Calculated properties

Ca4AlAs (space group P4/mmm) by r2SCAN+D3(BJ) → average volume per atom 31.5 A^3/atom
MgZrZn (space group P4/nmm, No. 129), +3.6% biaxial strain in the (001) plane, other dimensions held by optB88-vdW → near-Fermi-level density of states (DOS, window half-width ≈ 0.2 eV) 0.701 states/eV per atom